Simulation summary

| Crystal | Space group | Method | Remark | Total magnetic moment per atom [μ_B/atom] |
|---|---|---|---|---|
| tetragonal Al8Fe4Tm | I4/mmm, No. 139 | r2SCAN meta-GGA | 4f moments left out | 0.52 |
| monoclinic NbAgSiS4 | P21/c, No. 14 | r2SCAN+rVV10 | - | 0.00 |